DFT results

formula; symmetry; case; method; result
Sn₂Ca₆Sr₃GeS₁₂; P3m1; -; HSE06; theoretical band gap 1.45 eV
AlScSe₃; R3m; -; r2SCAN+rVV10; formation energy -1.47 eV per atom
GaGeSiP; R3m; -; r2SCAN; magnetic moment 0.00 μB per atom
Mg₃P₂O₈; P2₁/c; temperature: 300, mass of: Mg, mass: 65.4; Boltzmann equation in PET-MAD, on a structure that the potential relaxed and DFT didn't, with Mg's mass set to 65.4; "share of the lattice thermal conductivity that is tunnelling between modes at 300 K by the Boltzmann equation in a learned potential, with one element's mass changed 6.00 %; share of the heat-carrying phonons' scattering that is by four-phonon collisions at 300 K by the Boltzmann equation in a learned potential, with one element's mass changed 7.0 %; free path beyond which half of the heat is carried at 300 K by the Boltzmann equation in a learned potential, with one element's mass changed 24.6 nm; lattice thermal conductivity along a at 300 K by the Boltzmann equation in a learned potential, with one element's mass changed 4.66 W/(m K); lattice thermal conductivity along b at 300 K by the Boltzmann equation in a learned potential, with one element's mass changed 3.92 W/(m K); lattice thermal conductivity along c at 300 K by the Boltzmann equation in a learned potential, with one element's mass changed 5.94 W/(m K)"